Calculated properties

| Compound | Space group | System | Theory | Remark | Surface energy σ [J/m²] |
|---|---|---|---|---|---|
| Al$_3$C$_3$Lu | P6$_3$/mmc | (20-21) surface plane | r2SCAN | may be polar | 2.08 |
| Pd$_3$W | I4/mmm | (213) surface plane | r2SCAN | - | 2.25 |
| Al$_{15}$O$_{48}$PdY$_{16}$ | P-1 | (11-1) surface plane | r2SCAN | - | 1.60 |
| ZnBeGe2N4 | I-4 | (110) surface | r2SCAN | - | 2.07 |
| cubic Laves phase HoRh$_2$ | - | (210) surface plane | r2SCAN | - | 2.00 |
| AgBaScTe$_3$ | Cmcm | (001) surface plane | r2SCAN | - | 0.43 |
| BiCr$_7$Nd$_8$O$_{24}$ | P-1 | (1-10) surface plane | r2SCAN+U | - | 1.35 |
| NiTaV | Amm2 | (311) surface plane, no spin | r2SCAN | - | 2.93 |